Simulation summary

According to LDA, monoclinic Al<sub>5</sub>Ga<sub>3</sub>P<sub>2</sub>Sb<sub>6</sub> (Pm, monoclinic) has a calculated electronic band gap of 0.00 eV.